{"compound": "(111)-oriented LiPtAl2 surface", "space_group": "No. 225", "method": "DFT-r2SCAN", "surface energy [J/m^2]": 1.27}
{"compound": "(0001)-oriented 1T-SnSeS surface", "method": "r²SCAN+rVV10", "surface energy [J/m^2]": 0.15}
{"compound": "CaCd3O4", "space_group": "No. 65", "method": "DFT-r2SCAN", "magnetization M [μB/atom]": 0.00}
{"compound": "CuBeGaSe3", "space_group": "No. 8", "method": "the RPA on a reaction (on r²SCAN's orbitals)", "exothermicity of O2 uptake (RPA) [eV per molecule]": 8.33}
{"compound": "SiAs4S8", "space_group": "F-43m", "method": "r²SCAN+rVV10, without spin-orbit coupling, over all directions", "average electron effective mass [m_e]": 0.36}
{"compound": "ZnSc3N2", "space_group": "P63/mmc", "method": "DFT-r2SCAN", "max. atomic moment [μB]": 0.03, "saturation magnetisation μ_0M_s [T]": 0.02, "abs(P(E_F)) [%]": 27}
{"compound": "La3Au3Bi4", "space_group": "I-43d", "method": "DFT-r2SCAN", "crystallographic density D_x [g/cm³]": 10.90, "decomposition energy (negative if stable) [meV/atom]": -71, "E_coh [eV per atom]": 4.05}
{"compound": "Li2SbSe3", "space_group": "No. 2", "method": "DFT-r2SCAN", "mean atomic volume [Å^3/atom]": 24.9}
{"compound": "NaInTe2", "space_group": "No. 140", "method": "DFT-HSE06", "theoretical E_gap [eV]": 1.41}
{"compound": "Fe2Ni3", "space_group": "No. 139", "system": "element: N", "method": "the filling of voids (a learned potential's choice of filling)", "moles of N atoms taken up per mole of host formula units": 2}
{"compound": "(111)-oriented Li2CuSb surface", "space_group": "No. 216", "method": "r²SCAN+rVV10", "surface energy [J/m^2]": 0.71}
{"compound": "(01-11)-oriented Pt2In3 surface", "space_group": "No. 164", "method": "DFT-r2SCAN", "vacuum work function [eV]": 4.21}
{"compound": "Ca6Si6O17(OH)2 xonotlite", "space_group": "No. 2", "system": "species: H2O", "method": "DFT-r2SCAN", "decomposition energy per H2O released [eV per molecule]": 0.66, "weight fraction released as H2O in the first step [%]": 2.5}
{"compound": "ruthenium nitride", "space_group": "No. 216", "method": "DFT-r2SCAN", "magnetization M [μB/atom]": 0.00}
{"compound": "CaNbO3", "space_group": "Pnma", "system": "(210) surface", "method": "DFT-r2SCAN", "surface energy [J/m^2]": 1.41}
{"compound": "(211)-oriented KInSe2 surface", "space_group": "No. 140", "method": "DFT-r2SCAN", "surface energy [J/m^2]": 0.33}